First-principles data

With SG4, we obtain for Zr<sub>4</sub>SbC<sub>2</sub>As (space group P-6m2, No. 187) an enthalpy of formation of -1.00 eV/atom.
Calculations on K<sub>2</sub>BaMoWO<sub>8</sub> (space group R3m, No. 160) with HSE06 hybrid DFT yield an enthalpy of formation of -2.38 eV/atom.